According to rev-vdW-DF2, Cl2 adsorbed on bare NiAl(110) (coverage 1.08 per nm², reacted: split into 2 × Cl (on Al and Ni), 1 Cl-Cl bond opened) has a shortest bond length between an Cl atom of the adsorbate and an Al atom of the surface of 2.38 angstrom. According to r²SCAN+rVV10, SiMe3Cl adsorbed on bare α-Al2O3(0001) (molecular adsorption, coverage 0.73 nm⁻²) (remark: at best metastable, as a reacted form is lower in r2SCAN+rVV10) has a shortest bond length between an Cl atom of the adsorbate and an Al atom of the surface of 2.36 angstrom, a largest Si-Cl bond length change, adsorbed minus free molecule of 0.088 angstrom and a largest Si-C bond length change, adsorbed minus free molecule of -0.017 angstrom. At the rev-vdW-DF2 level, atomic Cl adsorbed on Al-terminated θ-CuAl2(001) precovered with 10.9 N per nm² (1.46 nm² cell) (remark: the surface itself rearranges; may include a further rebuilding of the surface) shows a closest Cl(ads)–Al(surf) contact of 2.35 angstrom. At the rev-vdW-DF2 level, atomic Cl adsorbed on Al-terminated Al3Ta(110) shows a closest Cl(ads)–Al(surf) contact of 2.41 angstrom.